* Pu2Br2F3 (C2/m): r2SCAN VB1–VB2 splitting in the spin channel of the VBM 0.00 eV
* triclinic C₁₅H₁₃F₂NO₄ (P1̄): r2SCAN+rVV10 electron band mass 5.90 m_e